DFT results

wurtzite GaN (space group P63mc), Ca on Ga's site next to Mn on Ga's site, charge 0, spin 3/2, about Cs symmetry, nucleus: Ca with 4 N at 2.21 to 2.29 Å, part of the defect, 3.17 Å from the atom with the most spin by hybrid DFT (HSE06) → quadrupole coupling eQVzz/h of ⁴³Ca -1.49 MHz, field-gradient asymmetry η 0.11, net spin on the atom (in its Voronoi cell) 0.002 electrons, net s spin on the atom (in its PAW sphere) 0.001 electrons, net d spin on the atom (in its PAW sphere) 0.001 electrons